Computed values

| formula | space group | system | functional | remark | result |
|---|---|---|---|---|---|
| zircon-type HfO4Si | - | - | r2SCAN meta-GGA | - | r2SCAN Boltzmann-transport lattice thermal conductivity κ_l along the best-conducting direction at 300 K 22.16 W m-1 K-1 |
| monoclinic tin tantalum oxide (SnTaO3) | C2 | - | HSE06 hybrid DFT | - | calculated smallest direct band-gap energy E_g,dir 0.10 eV |
| orthorhombic yttrium iridium telluride (Y4IrTe) | Pnma | (201) slab | r2SCAN meta-GGA | - | specific surface energy 0.87 J m⁻² |
| hexagonal S3SbSc4 | P63/mmc | - | r2SCAN, from the Fermi surface | - | ⟨ω_p⟩ 3.43 eV |
| cubic lithium magnesium phosphide (LiMgP) | P-43m | (110) slab | r2SCAN meta-GGA | - | specific surface energy 0.78 J m⁻² |
| tetragonal barium zinc bismuth arsenide (BaZnBiAs) | I4/mmm | - | r2SCAN+rVV10 | - | average volume per atom 28.1 Å³/atom |
| tetragonal radium osmium oxide (Ra3OsO7) | P4/mbm | - | r2SCAN meta-GGA | - | net spin moment 0.00 Bohr magnetons per atom |
| monoclinic ClIn5Se5 | P21/m | - | HSE06 hybrid DFT | - | calculated smallest direct band-gap energy E_g,dir 1.47 eV |
| Sr2CdAs2 | Cmc21 | - | Boltzmann equation in r2SCAN+rVV10 | - | fractional contribution of intermode tunnelling to κ_ph at T = 300 K from the phonon Boltzmann equation in r2SCAN 7.00 %; highest-to-lowest directional ratio of lattice thermal conductivity κ_l at 300 K obtained by solving the BTE with r2SCAN force constants 1.82; smallest principal value of the lattice thermal conductivity tensor at 300 K from the Boltzmann transport equation with r²SCAN 1.46 W m-1 K-1; r2SCAN BTE mode-averaged phonon linewidth normalized by frequency at 300 K 1.80 %; mean phonon thermal conductivity κ_ph at 300 K calculated using r2SCAN with van der Waals corrections 1.99 W m-1 K-1 |
| tetragonal zinc gallium telluride (ZnGa2Te4) | I-4 | temperature: 300 | Boltzmann equation in PET-MAD, on a structure that the potential relaxed and DFT didn't | - | fractional contribution of the wave-like channel to κ_ph at T = 300 K from the BTE using a machine-learning potential (MLP) 1.00 %; Γ_4ph/Γ_total of heat-carrying modes (300 K, BTE, ML potential) 7.0 %; Λ at κ_cum/κ_L = 0.5 (MLP-based phonon BTE, 300 K) 101.5 nm; lattice thermal conductivity κ_a at 300 K (Boltzmann transport, ML potential) 5.80 W m-1 K-1; b-axis lattice thermal conductivity at 300 K (machine-learned interatomic potential, phonon BTE) 5.80 W m-1 K-1; MLIP-based BTE lattice thermal conductivity along c at 300 K 6.79 W m-1 K-1 |
| orthorhombic Mg3SeTe2 | Cmc21 | - | r2SCAN+rVV10 | - | calculated band gap 3.10 eV |
| orthorhombic GaMg2N4Sb | Pmn21 | - | HSE06 hybrid DFT | - | BTE-calculated κ_latt in the direction of easiest heat flow at 300 K (DFT-HSE06) 76.90 W m-1 K-1 |
| calcite-type FeBO3 | R-3c | gap: HSE06, wavelength: 221, period: 114, width: 34, height: 172 | r2SCAN with the gap of HSE06, with independent particles | - | refractive index n of the film at 221 nm 2.12; film k at 221 nm 1.32 |
| monoclinic Ag2S4SiZn | Pc | - | a fit to the RPA's screening (on r2SCAN's bands) | - | inverse screening length 1.29 Å⁻¹ |
| beta-SiZr | Cmcm | (001) slab | r2SCAN meta-GGA | - | electron work function 3.54 eV |
| orthorhombic magnesium rhodium germanide (Mg5Rh6Ge) | Immm | (101) slab | r2SCAN meta-GGA | - | electron work function 3.99 eV |
| rhombohedral gadolinium tungsten oxide (Gd6WO12) | R-3 | - | HSE06 hybrid DFT | - | calculated smallest direct band-gap energy E_g,dir 4.62 eV; ρ 8.18 g/cc; E_compound − E_competing phases -15 meV atom⁻¹ |
| orthorhombic Ag2FeGeSe4 | Pmn21 | - | HSE06 hybrid DFT | - | calculated smallest direct band-gap energy E_g,dir 1.31 eV |
| orthorhombic Na2O6Si2Zn | Fdd2 | - | HSE06 hybrid DFT | - | net spin moment 0.00 Bohr magnetons per atom |
| tetragonal CsFNb4O5 | P4/mmm | - | r2SCAN meta-GGA | - | root-mean-square Fermi speed ⟨v_F²⟩^(1/2) 4.41 10⁵ m/s |
| orthorhombic AsCdP | I212121 | - | r2SCAN meta-GGA | - | ρ 5.07 g/cc; E_compound − E_competing phases 30 meV atom⁻¹; energy of cohesion 2.59 eV/atom |
| monoclinic potassium molybdenum fluoride (K2MoF5) | C2/c | (100) slab | r2SCAN+U | - | specific surface energy 0.26 J m⁻² |
| rock salt CaTe | - | temperature: 300, mass of: Ca, mass: 118.0 | Boltzmann equation in r2SCAN, with Ca's mass set to 118 | - | share of κ_lat due to interband phonon tunnelling at 300 K (r2SCAN, Boltzmann equation, mass substitution on one element) 0.62 %; relative weight of four-phonon processes in the scattering of heat-conducting phonons at 300 K after changing the mass of one atomic species (r2SCAN Boltzmann transport) 20.5 %; κ-weighted median phonon MFP at 300 K with mass substitution on one element (Boltzmann transport, r2SCAN meta-GGA) 30.3 nm; a-axis lattice thermal conductivity κ_lat at 300 K with mass substitution on one element (r2SCAN, phonon BTE) 9.85 W m-1 K-1; phonon thermal conductivity along the b axis at T = 300 K from r²SCAN Boltzmann transport calculations with the mass of one atomic species modified 9.85 W m-1 K-1; κ_ph ∥ c (300 K, phonon BTE, DFT-r2SCAN, modified mass for one element) 9.85 W m-1 K-1 |
| orthorhombic ordered Sc0.25Al0.75N | Amm2 | - | at 0 K, r2SCAN | - | largest clamped electro-optic coefficient 1.98 pm/V; n³r^S/ε in the optimum orientation (ε ∥ applied field) 2.28 pm/V; maximum n³r (clamped) 21.8 pm/V |
| TlAlTe2 | I4/mcm | - | r2SCAN+rVV10 | without LO-TO splitting | highest optical phonon frequency at Γ 342 1/cm |
| orthorhombic ordered Hf0.25Ti0.75N | Cmmm | - | r2SCAN meta-GGA | - | shear modulus G 189 GPa; Young's modulus 464 GPa |
| rhombohedral calcium indium tantalum oxide (Ca2InTaO6) | R3 | - | HSE06 hybrid DFT | - | lattice thermal conductivity κ_a at 300 K (Boltzmann transport, HSE06 hybrid functional) 6.66 W m-1 K-1; lattice thermal conductivity along the b axis at 300 K from the Boltzmann transport equation with HSE06 6.66 W m-1 K-1; c-axis κ_l at T = 300 K obtained by solving the BTE at the HSE06 level 5.46 W m-1 K-1; cutoff MFP giving half of the total lattice thermal conductivity at 300 K by the BTE with the HSE06 hybrid functional 43.2 nm; average lattice thermal conductivity without isotope scattering at 300 K from the Boltzmann transport equation using HSE06 6.27 W m-1 K-1; relative weight of the four-phonon channel in the scattering of phonons that carry heat, from HSE06-based Boltzmann transport at 300 K 4.0 % |
| orthorhombic FO7Ta3 | Cmmm | - | r2SCAN meta-GGA | - | average volume per atom 12.1 Å³/atom |
| BeSiP2 | I-42d | carriers: electrons | PBEsol, with the gap widened to HSE06's | - | high-frequency dielectric constant with the band gap corrected to the HSE06 value 8.5; static dielectric constant ε_0 with a scissor correction to the HSE06 gap 9.6 |
| monoclinic palladium tin arsenide (PdSnAs) | P21/c | - | r2SCAN meta-GGA | - | ρ 8.10 g/cc; E_compound − E_competing phases 11 meV atom⁻¹; energy of cohesion 3.74 eV/atom; total DOS at the Fermi energy 0.17 per eV per atom |
| tetragonal manganese cobalt silicide (Mn3Co4Si) | I4/mmm | - | r2SCAN meta-GGA | - | ρλ figure of merit 17.9 10⁻¹⁶ Ω m²; ρλ along the best axis 16.8 10⁻¹⁶ Ω m²; resistivity × electron MFP, worst axis 20.6 10⁻¹⁶ Ω m²; spin polarization of the current (negative for minority spin) 100 % |
| rhombohedral AlCdSSb | R3m | - | HSE06 hybrid DFT | - | BTE-calculated κ_latt in the direction of easiest heat flow at 300 K (DFT-HSE06) 10.40 W m-1 K-1 |